Formula  Symmetry  System  Functional  Remark  ¹⁷O nuclear quadrupole coupling e²Qq/h [MHz]  Spin-up minus spin-down electron count in the atom's Voronoi cell [electrons]
sapphire (Al$_2$O$_3$)  -  $\mathrm{F_{O}}$–$\mathrm{V_{O}}$, charge 0, spin 1/2, about C1 symmetry, nucleus: O with 4 Al at 1.85 to 1.97 Å, 3.37 Å from the atom with the most spin  r²SCAN on HSE06 geometries  -  2.13  0.020
baddeleyite-type HfO$_2$  -  $\mathrm{V_{Hf}}$ center, charge -1, spin 1/2, about C1 symmetry, nucleus: O with 1 O at 1.32 Å and 2 Hf at 2.17 to 2.36 Å, 1.32 Å from the atom with the most spin  r²SCAN on HSE06 geometries  the state is in doubt  -13.9  0.311
quartz (SiO$_2$)  No. 154  $\mathrm{As_{Si}}$–$\mathrm{O_{i}}$, charge 0, spin 1/2, about C1 symmetry, nucleus: O with 1 As at 1.72 Å, part of the defect and with the most spin  r²SCAN on HSE06 geometries  -  11.0  0.790
InGaZnO$_4$  No. 10  $\mathrm{Mn_{Ga}}$ center, Ga and Zn ordered in rows, charge +2, spin 1, about Cs symmetry, nucleus: O with 1 Mn at 1.67 Å and 2 Zn at 2.12 Å, 1.67 Å from the atom with the most spin  r²SCAN on HSE06 geometries  -  6.79  0.024